compound	system	method	remark	shortest bond from adsorbate C to surface Ru [Å]
C* on Ru(101̄5) with 8.9 pre-adsorbed CO* per nm²	surface cell area 1.35 nm²	rev-vdW-DF2	the search may have missed a lower arrangement of the layer	1.98